1. open-framework Si (Si24), uniaxial [010] strain of +1.6%: DFT (LDA) lowest optical phonon at the zone centre (negative if imaginary) 55.36 cm⁻¹
2. As1 Co1 O4 (space group C2/m, No. 12), under biaxial strain of +1.2% in the (100) plane: HSE06+D3(BJ) lowest optical phonon at the zone centre (negative if imaginary) 250.6 cm⁻¹